CCSD(T)//ωB97X-D3(BJ) gives the gas-phase dissociative electron attachment e⁻ + GeHBr2 → GeHBr⁻ + Br (remark: not checked against measurements) a thermochemical threshold energy at 0 K of 0.55 eV.

HSE06-D3(BJ)//r²SCAN+rVV10 with a CCSD(T) cluster correction predicts that the etch step (*O)2Si(CH3)2 + HCl(g) → (*O)2SiCl(CH3) + CH4(g) (HCl replacing CH3) on amorphous SiO2 with 4.1 Si-CH3 per nm² (at the Si that starts bonded to O at 1.64, O at 1.65, C at 1.84 and C at 1.85 Å, whose 1.84 Å bond breaks, 1.45 nm² cell) (remark: not checked against measurements; one patch of a glass that a learned potential made; one site of one small amorphous model) has an adsorption energy before reaction (negative if bound) of -0.28 eV.

DFT-r2SCAN gives an O atom (bonded to 4 In; 3.91 Å from the defect) at an O vacancy holding two H (charge 0; as two H on metals; the missing O was bonded to 3 In and 1 Ga; nearest metals Ga at 1.9 Å, In at 2.3 Å, In at 2.3 Å, In at 2.4 Å and In at 3.5 Å) in amorphous In-Ga-Zn-O (In:Ga:Zn = 5:1:3) (remark: not checked against measurements; a learned potential made the glass; with the core hole its sign may differ) an initial-state O 1s binding-energy shift (relative to its element's mean in the defect-free film) of 0.15 eV and an initial-state O 1s binding-energy shift (relative to the same atom without the defect) of 0.05 eV.

RPBE//rev-vdW-DF2 predicts that the (01-11) surface of Ni2Al3 (P-3m1) (outer planes as cut: Ni/Al/Al/Ni at depths of 0.0/0.4/1.4/1.8 Å, axes: 4.0 × 4.0 × 4.9 Å) (remark: not checked against measurements) has a work function of 4.48 eV.